Simulation summary

Compound & Symmetry & Case & Method & Remark & Surface energy [J/m2] \\
\hline
nickel tin antimonide Ni3Sn2Sb & Cmcm, #63 & (110) facet, t_film = 17.7 Å & r2SCAN & - & 1.3 \\
CaYIr intermetallic & F-43m, #216 & (110) facet, t_film = 21.4 Å & r2SCAN+D3(BJ)-ATM+SOC & doubtful: it includes the strain energy of another functional's geometry & 1.1 \\
titanium silicide Ti5Si & R32, #155 & (10-10) facet, t_film = 4.3 Å & PBEsol & - & 2.0 \\
ordered Hf0.5Ti0.5N & P63/mmc, #194 & (11-20) facet, t_film = 4.6 Å & PET-OMAD-S (machine-learned potential) & - & 2.7 \\
ScHfAg4 intermetallic & P4/mmm, #123 & (110) facet, t_film = 9.9 Å & MS1 & doubtful: it includes the strain energy of another functional's geometry & 1.3 \\
barium yttrium niobium oxide Ba2YNbO6 & Fm-3m, #225 & (110) facet, t_film = 8.9 Å & MACE-MPA-0 (machine-learned potential) & - & 1.2 \\
K2NaNbO4 & I-4 & (100) surface, 14.3 Å film & HSE12s & doubtful: it includes the strain energy of another functional's geometry & 0.4 \\
Li2NiO3 & C2/m & (010) surface, 12.6 Å film & PBEsol & - & 2.4 \\